TaV4Fe5 [P4/mmm] by r2SCAN -> N(E_F) 0.76 per eV per atom
La2ScMg [No. 123] by r2SCAN -> N(E_F) 1.15 per eV per atom
Hf5MnRh4 [No. 123] by r2SCAN -> N(E_F) 0.59 per eV per atom
Cu2HfAl [P63/mmc] by r2SCAN -> N(E_F) 0.31 per eV per atom
ScTi3Ga3 [P63/m] by r2SCAN -> N(E_F) 0.48 per eV per atom
ScZr2Si2 [No. 127] by r2SCAN -> N(E_F) 0.66 per eV per atom
BaAg9In4 [No. 140] by r2SCAN -> N(E_F) 0.45 per eV per atom
Ca2Pt4CuSb3 [P-4m2] by r2SCAN -> N(E_F) 0.39 per eV per atom
Y4CBi2 [No. 139] by r2SCAN+rVV10 -> N(E_F) 0.75 per eV per atom
Ba4Bi3O10 [No. 139] by r2SCAN -> N(E_F) 0.15 per eV per atom
Ti2Ge [No. 139] by r2SCAN -> N(E_F) 0.68 per eV per atom
Ni4Pt3 [No. 139] by r2SCAN -> N(E_F) 0.84 per eV per atom
LaYAg3 [Cmcm] by r2SCAN -> N(E_F) 0.90 per eV per atom
Mn3As2 [No. 12] by r2SCAN -> N(E_F) 0.30 per eV per atom
FeCo7Ir2 [No. 2] by r2SCAN -> N(E_F) 0.66 per eV per atom
RbPtNp2S4 [No. 63] by r2SCAN -> N(E_F) 0.33 per eV per atom